Computed values

HSE06 on r²SCAN+rVV10 geometries predicts that a (111) CaTiO$_{3}$/CaHfO$_{3}$ perovskite SL (alternating 2 and 2 cation planes, zero stress, space group Pc) (remark: not checked against measurements) has a calculated band gap of 4.5 eV.
DFT (PBEsol) predicts that CaTiO$_{3}$ (perovskite, 8 f.u. cell, 1 Bi in place of Ca, 1 Sc in place of Ti) (space group P1, single quasi-random configuration, relaxed stress-free cell) (remark: not checked against measurements) has a calculated band gap of 2.1 eV.
DD-PBE0 on r²SCAN+rVV10 geometries predicts that Hf-doped Sr$_{4}$Ti$_{3}$O$_{10}$ (Ruddlesden-Popper phase, 2 Ti replaced per 2 formula units) (lowest-energy arrangement identified, zero stress, space group P21/c) (remark: not checked against measurements; the Ruddlesden-Popper cell can't hold tilts that may lower it; its symmetry isn't settled) has a calculated band gap of 3.7 eV.
hybrid DFT (HSE06) gives P21/c-phase Hf$_{0.5}$Zr$_{0.5}$O$_{2}$ with 6.25% of the cation sites taken by La and 3.12% of the anion sites taken by Cl (no applied stress, one SQS realization with cell contents Hf$_{15}$Zr$_{15}$La$_{2}$O$_{62}$Cl$_{2}$) (remark: not checked against measurements) a calculated band gap (counting any defect levels) of 5.3 eV.
HSE06 on r²SCAN+rVV10 geometries predicts that Al,V co-doped antipolar orthorhombic Pbca HfO$_{2}$ with 3.12% Al and 3.12% V on the cation sites (no applied stress, one SQS realization with cell contents Hf$_{30}$AlVO$_{64}$) (remark: not checked against measurements) has a calculated band gap (counting any defect levels) of 3.1 eV.
r²SCAN+rVV10 predicts that layered hexagonal phase of AlN containing beryllium at 8.33% and silicon at 8.33% of the cation sites, constrained to stay flat (no applied stress, one SQS realization with cell contents Al$_{40}$Be$_{4}$Si$_{4}$N$_{48}$) (remark: the same calculation in HSE06 missed its lab check) has a calculated band gap (counting any defect levels) of 3.7 eV.
DFT (LDA) gives layered hexagonal (held flat) ZnS with Cd on 50% of the cation sites (stress-free, one quasi-random Zn24Cd24S48 cell) (remark: the same calculation in HSE06 missed its lab check) a calculated band gap (counting any defect levels) of 1.1 eV.
HSE06 on r²SCAN+rVV10 geometries predicts that La-doped polar orthorhombic ZrO$_{2}$ (Pca2₁) with La on 6.25% of cation sites and charge-compensating vacancies on 1.56% of O sites ((001) film under +1% biaxial strain, one quasirandom Zr$_{30}$La$_{2}$O$_{63}$ supercell, lowest of the unconstrained polarization-reversal paths found, 32 f.u. reversed) has a calculated band gap (at the transition state) of 5.0 eV.
HSE06 on r²SCAN+rVV10 geometries gives wurtzite AlN co-doped with Mg (25% of cation sites) and Ge (25% of cation sites) (zero stress, single Al$_{24}$Mg$_{12}$Ge$_{12}$N$_{48}$ SQS, lowest-energy unconstrained switching path found, 48 f.u. reversed) a calculated band gap (at the transition state) of 3.1 eV.
HSE06 on r²SCAN+rVV10 geometries gives perovskite PbTiO3 with 2 Zr for Ti in 8 formula units (one quasi-random cell, stress-free, space group P4mm) (remark: not checked against measurements; functionals give different forms of the perovskite cell) a calculated band gap of 3.4 eV.
HSE06 on r²SCAN+rVV10 geometries gives polar orthorhombic (Pca21) HfO2 with Y on 6.25% of the cation sites and compensating vacancies on 1.56% of the O sites ((111) film at -2% biaxial strain, one quasi-random Hf30Y2O63 cell, lowest unconstrained path found for polarization reversal in 32 formula units) a calculated band gap (at the transition state) of 4.8 eV.
HSE06 on r²SCAN+rVV10 geometries gives parallel CdI$_{2}$-type ZnBr$_{2}$-on-HfSe$_{2}$ bilayer, AbC AbC stacked (sites labeled bottom to top, uppercase for anions and lowercase for cations, strained to the same lattice parameter) (remark: not checked against measurements) a calculated band gap of 1.2 eV.
DFT (r2SCAN) predicts that layered hexagonal (held flat) Al0.75Sc0.25N with Mg on 2.08% of the cation sites and Si on 2.08% of the cation sites (stress-free, one quasi-random Al34Sc12SiMgN48 cell) (remark: the same calculation in HSE06 missed its lab check) has a calculated band gap (counting any defect levels) of 2.3 eV.
HSE06 on r²SCAN+rVV10 geometries predicts that layered hexagonal phase of AlN containing zinc at 8.33% and titanium at 8.33% of the cation sites, constrained to stay flat (in-plane cell vectors of the wurtzite phase's (0001) plane scaled by 0% biaxial strain, one special quasi-random Al$_{40}$Zn$_{4}$Ti$_{4}$N$_{48}$ cell) (remark: this method missed its lab check) has a calculated band gap (counting any defect levels) of 2.3 eV.
HSE06 on r²SCAN+rVV10 geometries gives charge-compensated Al/Ti co-doped polar orthorhombic Hf$_{0.5}$Zr$_{0.5}$O$_{2}$ (Pca2_1) with Al on 6.25% and Ti on 3.12% of cation sites and vacancies on 1.56% of O sites (unstressed, a single quasi-random Zr$_{15}$Hf$_{14}$Al$_{2}$TiO$_{63}$ supercell, uniform P reversal in which polar and spacer layers trade places) a calculated band gap (at the transition state) of 4.8 eV.
r²SCAN+rVV10 gives Pr-doped monoclinic HfO$_{2}$ (P21/c) with Pr on 18.8% of cation sites and charge-compensating vacancies on 4.69% of O sites (no applied stress, one SQS realization with cell contents Hf$_{26}$Pr$_{6}$O$_{61}$) (remark: not checked against measurements; 4f levels left out) a calculated band gap (counting any defect levels) of 4.4 eV.
r²SCAN+rVV10 predicts that layered hexagonal (held flat) ZnO with Ce on 2.08% of the cation sites and compensating vacancies on 2.08% of the cation sites (stress-free, one quasi-random Zn46CeO48 cell) (remark: the same calculation in HSE06 missed its lab check) has a calculated band gap (counting any defect levels) of 1.4 eV.
HSE06 on r²SCAN+rVV10 geometries gives non-polar orthorhombic HfO$_{2}$ (space group Pbcn) co-doped with 9.38 cat.% Al and 9.38 cat.% V (no applied stress, one SQS realization with cell contents Hf$_{26}$Al$_{3}$V$_{3}$O$_{64}$) (remark: not checked against measurements) a calculated band gap (counting any defect levels) of 3.4 eV.
HSE06 on r²SCAN+rVV10 geometries gives layered hexagonal ZnO doped with 8.33 cat% Be, held flat (in-plane cell vectors of the wurtzite phase's (0001) plane scaled by +2% biaxial strain, one special quasi-random Zn$_{44}$Be$_{4}$O$_{48}$ cell) (remark: this method missed its lab check) a calculated band gap (counting any defect levels) of 3.0 eV.
hybrid DFT (HSE06) gives tetragonal (P42/nmc) Hf0.25Zr0.75O2 with Mg on 3.12% of the cation sites and compensating vacancies on 1.56% of the O sites (stress-free, one quasi-random Zr24Hf7MgO63 cell) (remark: not checked against measurements) a calculated band gap (counting any defect levels) of 5.7 eV.
r²SCAN+rVV10 predicts that a perovskite SrZrO$_{3}$ supercell of 8 formula units with 2 O replaced by N and another 1 O removed (most favorable arrangement found, P1 symmetry, no external stress) (remark: not checked against measurements) has a calculated band gap of 2.8 eV.
HSE06 on r²SCAN+rVV10 geometries predicts that La,Mo co-doped antipolar orthorhombic Pbca ZrO$_{2}$ with 6.25% La and 3.12% Mo on the cation sites (no applied stress, one SQS realization with cell contents Zr$_{29}$La$_{2}$MoO$_{64}$) (remark: not checked against measurements) has a calculated band gap (counting any defect levels) of 3.2 eV.
HSE06 on r²SCAN+rVV10 geometries predicts that wurtzite AlN co-doped with Ga (12.5% of cation sites) and Y (12.5% of cation sites) (zero stress, single Al$_{36}$Ga$_{6}$Y$_{6}$N$_{48}$ SQS, lowest-energy unconstrained switching path found, 48 f.u. reversed) has a calculated band gap (at the transition state) of 4.0 eV.
HSE06 on r²SCAN+rVV10 geometries predicts that a bilayer of α-In2Se3-type In2Te3 (fourfold side down) in AbBcA CbBaC stacking (sites labeled bottom to top, uppercase for anions and lowercase for cations) (remark: not checked against measurements; a layer's own planes slip at some shifts, so it may keep its form only by symmetry) has a calculated band gap of 0.3 eV.
HSE06 on r²SCAN+rVV10 geometries gives antipolar orthorhombic (Pbca) Hf0.75Zr0.25O2 with uncompensated vacancies on 6.25% of the O sites (stress-free, one quasi-random Hf24Zr8O60 cell) (remark: not checked against measurements) a calculated band gap (counting any defect levels) of 1.7 eV.
HSE06 on r²SCAN+rVV10 geometries gives wurtzite AlN co-doped with In (4.17% of cation sites) and La (4.17% of cation sites) (σ = 0, Al$_{44}$In$_{2}$La$_{2}$N$_{48}$ SQS (one configuration), homogeneous P reversal, wurtzite → h-BN-like → inverted wurtzite) a calculated band gap (at the transition state) of 3.7 eV.
HSE06 on r²SCAN+rVV10 geometries gives barium-doped HfO$_{2}$, antipolar orthorhombic phase (Pbca), 6.25% of cation sites doped, 3.12% of oxygen sites vacant as compensation (-2% biaxial strain relative to the polar phase's (111) plane, lowest-energy orientation for this phase, one Hf$_{30}$Ba$_{2}$O$_{62}$ SQS cell) (remark: not checked against measurements) a calculated band gap (counting any defect levels) of 5.7 eV.
DFT (LDA) gives 6L WS$_{2}$ with layer sequence AbA–BcB–AbA–CaC–AbA–BcB (bottom to top) (sites labeled bottom to top, uppercase for anions and lowercase for cations) (remark: not checked against measurements) a calculated band gap of 0.9 eV.
HSE06 on r²SCAN+rVV10 geometries predicts that polar orthorhombic (Pca21) ZrO2 with Ti on 12.5% of the cation sites (clamped to the polar phase's (111) plane at +2% biaxial strain, in its own lowest orientation, one quasi-random Zr28Ti4O64 cell) (remark: not checked against measurements; the best-oriented polar phase is strongly distorted) has a calculated band gap (counting any defect levels) of 4.8 eV.
HSE06 on r²SCAN+rVV10 geometries gives polar orthorhombic (Pca21) ZrO$_{2}$ with Ce on 6.25% of the cation sites ((111) film, +1% biaxial strain, Zr$_{30}$Ce$_{2}$O$_{64}$ SQS cell, homogeneous polarization switching with polar and spacer layers interchanged) a calculated band gap (at the transition state) of 4.1 eV.
HSE06 on r²SCAN+rVV10 geometries gives wurtzite Al$_{0.75}$Sc$_{0.25}$N co-doped with Zn (2.08% of cation sites) and Hf (2.08% of cation sites) (σ = 0, Al$_{34}$Sc$_{12}$HfZnN$_{48}$ SQS (one configuration), homogeneous P reversal, wurtzite → h-BN-like → inverted wurtzite) a calculated band gap (at the transition state) of 3.1 eV.
r²SCAN+rVV10 gives the 180° (010) wall between ferroelectric domains of Pca21 orthorhombic HfO$_{2}$ (in-register polar layers with reversed tetragonal pattern (locally Pbca), a strained -1.5%, b strained 0%) (remark: not checked against measurements) a calculated band gap (of a single domain, on the supercell's k-mesh) of 5.0 eV.